* ZnEt2 adsorbed on fluorinated bixbyite Y2O3(111), with 9.3 F per nm², coverage 0.52 per nm², intact: ωB97M-V//r²SCAN+rVV10 (remark: not checked against measurements; one of several forms of this termination) E_slab+ads − E_slab − E_ads,free -1.00 eV
* amorphous InGaZnO4 of low density (4.75 g/cm³), O atom (bonded to 1 Ga and 2 Zn; 3.12 Å from the defect) at two interstitial H from a split H2 (charge 0; as one H on metal and a hydroxyl; the metals nearest to either H are Zn at 1.6 Å, Ga at 2.5 Å, Zn at 2.5 Å, Ga at 3.2 Å and In at 3.7 Å): r2SCAN (remark: not checked against measurements; a learned potential made the glass; with the core hole its sign may differ) initial-state O 1s binding energy relative to the average for oxygen in the defect-free film -0.24 eV, O 1s binding energy shift in the initial-state approximation, relative to the same atom without the defect -0.16 eV
* gallium nitride GaN, F interstitial defect neighboring a F interstitial defect, charge -2, Cs symmetry, local vibrational mode: the 3rd highest of 3 found about its light atoms, shared by the defect's F and F, in a phonon gap: HSE06 at r²SCAN's lattice (remark: its lab check passed, but had no case like this) vibrational wavenumber in the harmonic approximation using a cell with 72 sites and a single k point 355 cm^-1
* amorphous indium gallium zinc oxide with an atomic ratio of In:Ga:Zn = 3:2:1, O atom (bonded to 3 In and 1 Zn; 3.98 Å from the defect) at interstitial H (charge -1; as H on metal; nearest metals In at 1.9 Å, In at 2.2 Å, In at 2.7 Å, In at 2.8 Å and Ga at 2.9 Å): r2SCAN (remark: such values missed their lab check; a learned potential made the glass; usually not the lowest form at this charge) C_Q (e²qQ/h) of ¹⁷O 2.01 MHz, asymmetry ηQ of the quadrupole coupling tensor 0.35